Computed values

Calculations on SrCuSb (#194) with r2SCAN+rVV10 yield a mean phonon frequency (Sr) of 109 cm-1, a mean phonon frequency (Cu) of 128 cm-1 and a mean phonon frequency (Sb) of 118 cm-1.
Calculations on LaPtO₃ (#57) with DFT-r2SCAN yield a cohesive energy with spin-orbit coupling of 5.70 eV/atom.